Calculated properties

Compound; System; Method; Remark; Share of the conduction band edge on F [%]; Spin splitting of the conduction band edge (minority minus majority) [eV]
2H-WS₂ (space group P63/mmc) with F replacing 2.08% of the S atoms (7.7×10²⁰ cm⁻³); bulk vdW solid, neutral dopant array, undoped-host lattice parameters from r2SCAN+rVV10, site point group m, SOC off; r²SCAN on r²SCAN+rVV10 geometries; "not checked against measurements; another form is close in energy, and other methods may prefer it"; 0.8; -0.010
2H-MoS₂ (space group P63/mmc) with F replacing 1% of the S atoms (3.7×10²⁰ cm⁻³); bulk vdW solid, neutral dopant array, undoped-host lattice parameters from r2SCAN+rVV10, site point group m, SOC off; r²SCAN on r²SCAN+rVV10 geometries; "not checked against measurements; another form is close in energy, and other methods may prefer it"; 1.3; 0.000